CsOH (space group #62) / r2SCAN / nearest neighbours (O–H) 0.97 Å / nearest neighbours (Cs–O) 3.06 Å
RhPt₄ (space group #166) / r2SCAN / field gradient Vzz (Rh) 1.17 ×10²¹ V/m² / field gradient's asymmetry (Rh) 0.00
MnFe₄Al₃ (space group #123) / r2SCAN / magnetisation 0.44 T / spin polarisation at Fermi level -19 %
Tl₂USnSe₄ (space group #10) / r2SCAN+rVV10 / mean electron mass 1.80 m_e
Rb₂SnP₂ (space group #72) / r2SCAN+rVV10 shifted to the HSE06 gap / calculated onset above band gap 0.35 eV / onset of direct absorption at 10 per μm 2.71 eV / direct absorption at 589 nm 0.00 per μm / efficiency of an ideal solar cell 0.5 μm thick by direct absorption 11.6 %
Tl₂HfBr₅Cl (space group #107) / r2SCAN+rVV10 / calculated band gap 3.31 eV
Sn₄SeS₃ (space group #6) / r2SCAN+rVV10 / mean Bader basin volume (Sn) 23.1 Å³ / mean Bader basin volume (Se) 29.1 Å³ / mean Bader basin volume (S) 26.8 Å³
TaV₂Se₄S₂ (space group #156) / r2SCAN+rVV10 / plasma frequency 1.27 eV / rms Fermi velocity 2.39 ×10⁵ m/s / resistivity times mean free path 83.5 ×10⁻¹⁶ Ω m² / lowest plasma frequency 0.28 eV / highest plasma frequency 1.54 eV / resistivity times mean free path along best axis 57.5 ×10⁻¹⁶ Ω m²
Li3TcH7 (space group P1) / HSE06 / calculated least direct gap 2.11 eV
TlCaBr₃ (space group #63) / r2SCAN+rVV10 / field gradient Vzz (Tl) 2.61 ×10²¹ V/m² / field gradient's asymmetry (Tl) 0.82 / field gradient Vzz (Ca) 0.53 ×10²¹ V/m² / field gradient's asymmetry (Ca) 0.44 / quadrupole coupling size (Ca) 0.523 MHz / highest NQR line (Ca) 0.110 MHz
K2CeAcO4 (space group P2/m) / r2SCAN+U / electron mass (at 6° from [101]) 0.55 m_e / electron mass (along b) 0.67 m_e / electron mass (at 7° from [10−1]) 0.78 m_e
Ca₇Mg₃ (space group #12) / r2SCAN / interband ε2 (0.5 eV) 83 / interband ε2 (0.75 eV) 39 / interband ε2 (1 eV) 23 / interband ε2 (1.25 eV) 12 / interband ε2 (1.5 eV) 8.1 / interband ε2 (2 eV) 4.9
LaCu₅Au₇ (space group #44) / r2SCAN / field gradient Vzz (La) 1.28 ×10²¹ V/m² / field gradient's asymmetry (La) 0.44 / quadrupole coupling size (La) 6.38 MHz / highest NQR line (La) 1.34 MHz
Zr₈Al (space group #139) / r2SCAN / mean interband ε2 from 800 to 2500 nm 60
KTiI3 (space group P1) / r2SCAN+U+rVV10 / energy above hull 23 meV/atom / density 4.05 g/cm³ / formation energy with spin-orbit coupling -1.250 eV/atom
RbAuThS3 (space group Cmcm) / r2SCAN+rVV10 / volume 26.5 Å³/atom